Within RPBE+U, trisodium phosphate in No. 121 (keeping the Na3VO4 lattice) (remark: doubtful) is found to have a hole mass (harmonic mean over directions) of 6.280 m_e.